DFT results

Q: What does transition-state theory on rev-vdW-DF2//r2SCAN+rVV10 (no better than guessing on published processes) give for the initial uptake of tetrakis(dimethylamido)hafnium after the inhibitor aniline (100 Pa; a layer with a one-molecule gap in each cell wherever it stays) on bare W(110) vs. methylated a-SiO2 as a SiOCH model (2.8 nm⁻² Si-CH3, 1.4 nm⁻² OH) (at 10 Pa precursor) (remark: this method missed its lab check on sticking probabilities; first steps on ideal surfaces, not a film's selectivity; one patch of a glass that a learned potential made; the slab may have a lower form; this approach missed its lab check on selectivity; uptake on SiOCH is rough; uptake on W(110) may be too high)?
A: The log10 of the uptake rate on W(110) over that on SiOCH (150 °C) is 0.0, the log10 of the uptake rate on W(110) over that on SiOCH (250 °C) is 0.0 and the log10 of the uptake rate on W(110) over that on SiOCH (350 °C) is 0.0.